{"formula": "GaAs(100)-(2×2), ending in As-S pairs", "case": "recoil ejection of S from the surface, kick along the outward normal to the S atom, which has 2 S-Ga and 1 S-As bonds to the surface and lies 0.35 Å below the highest atom, 1.28 nm² cell at 0 K, one trajectory after a recoil of 7.263 eV", "xc": "r2SCAN molecular dynamics", "vertical rise Δz of S at 8.2 fs [Å]": 0.53, "vertical rise Δz of S at 17.11 fs [Å]": 1.07, "vertical rise Δz of S at 25.59 fs [Å]": 1.51, "vertical rise Δz of S at 37.97 fs [Å]": 2.03, "vertical rise Δz of S at 53.56 fs [Å]": 2.54, "vertical rise Δz of S at 71.24 fs [Å]": 3.02}